According to B3LYP-D4/C-PCM, the second transition state in the aqueous cleavage of the Zn-O bond of Zn(OH)(H2O)2-OIn(OH)2(H2O) (a cluster model of an oxide of In, Ga, Zn or Sn, such as IGZO or ITO) by HCl (3 further explicit waters, etchant at 1 mol/L, its parts already together, a path on which the metal first binds the new group; at this point: Zn-O forms and Zn-O breaks) has a Zn-O distance (bond to the leaving group) of 2.498 Å, a magnitude of the imaginary frequency of 92 cm-1, a Zn-O distance (forming bond) of 2.127 Å and an angle between the forming bond and the bond to the leaving group of 66 degrees.